Ta₃W₂C₅ (Immm), (001) facet, 15.5 Å thick / DFT-r2SCAN / mean density of states in a window of roughly ±0.2 eV centred on E_F 0.356 states/eV per atom